crystal	space group	case	theory	remark	γ_surf [J/m^2]
(010)-oriented Ir3ZrMg2 surface	Cmmm	6.7 Å film	DFT-LDA	doubtful: it includes the strain energy of another functional's geometry	2.4
Pd8Al	I4/mmm	(001) surface, 7.7 Å film	DFT (PBEsol)	-	1.9